First-principles data

[r2SCAN meta-GGA] heavily titanium-doped ZnO (P63mc, 6.25% of the zinc replaced, 2.6×10²¹ dopant atoms/cm³), periodically repeated neutral dopants, lattice constants fixed at the undoped r2SCAN values, no SOC (remark: not checked against measurements): mean energy of the lowest majority-spin Ti d level in the conduction band (above the valence band edge) = 2.99 eV, bottom of the lowest majority-spin Ti d level in the conduction band (above the valence band edge) = 2.73 eV, top of the lowest majority-spin Ti d level in the conduction band (above the valence band edge) = 3.12 eV, occupancy of the lowest majority-spin Ti d level in the conduction band = 46 %, share on Ti of the lowest majority-spin Ti d level in the conduction band = 83 %
[LAK on r²SCAN geometries] a-InGaZnO₄ obtained at a quenching rate of 270 K ps⁻¹, O atom (neighbours Ga at 1.86 Å (which has 4 O), Ga at 1.99 Å (5 O), Zn at 2.04 Å (4 O), Zn at 2.47 Å (4 O); 2.45 Å from the defect) at an O vacancy holding one H (charge +1; as H on metal; the missing O was bonded to 1 Ga and 3 Zn; nearest metals Ga at 1.8 Å, Zn at 2.1 Å, Zn at 2.3 Å, Zn at 2.8 Å and Zn at 2.9 Å) (remark: such values missed their lab check; a learned potential made the glass): ¹⁷O QCC (C_Q) = -2.98 MHz, asymmetry ηQ of the quadrupole coupling tensor = 0.82
[transition-state theory on ωB97M-V//r²SCAN+rVV10] otherwise clean AlN(10-10) surface, reaction NH2* → NH* + H* (decomposition of an adsorbed fragment; the group's H moves to a surface N atom that is three or more bonds from its site, and its N atom bonds to a surface Al atom that is two bonds from its site) at two bonded surface atoms (Al-NH2 and N-H), 1.23 nm² simulation cell (remark: r2SCAN+rVV10 missed its lab check on barriers): log10(k/s⁻¹) from an intermediate at 1100 °C = 7.2, log10(k/s⁻¹) from an intermediate at 1350 °C = 8.1, log10(k/s⁻¹) from an intermediate at 1600 °C = 8.8
[r²SCAN+rVV10] t-ZrO₂ (101) slab in vacuum (P42/nmc, 3 cation layers), hkl in the 3.6 × 3.6 × 5.2 Å cell setting, 4 H₂O/45 Å² adsorbed on each face (remark: this method missed its lab check): γ_surf (mean of both faces, relative to the crystal and free H2O at 0 K) = -0.30 J m-2, E_ads per H₂O on the clean slab (negative if exothermic) = -1.243 eV